Calculated properties

Crystal	Space group	Method	Density of states N(E) averaged over approximately E_F ± 0.2 eV [states/eV per atom]
monoclinic ordered Zr0.8Ti0.2C	C2/m	r²SCAN	0.132
orthorhombic PdNiGaAs	Pmn2_1	LDA	0.323